According to LAK on r²SCAN geometries, 4.5×10²⁰ cm⁻³ Ga-doped SiC (polytype 3C, F-43m, Si-site dopant fraction 0.926%) (periodic array of neutral dopants, at the undoped r2SCAN lattice, no spin-orbit coupling) (remark: the same calculation in HSE06 missed its lab check; the mass is rough, as the band is strongly mixed) has a hole conductivity effective mass of 0.773 m_e and a bare plasma energy of 0.894 eV. According to PBEsol on r²SCAN geometries, an excess Na atom dissolved in methylated organosilicate (SiCOH), one –CH3 per Si (charge 0, mean over cells) (remark: not checked against measurements; the glass is a bond-switching model; charge or spin leaves the guest in some cells) has a barrier for 10 Å migration out of its deepest site of 0.51 eV.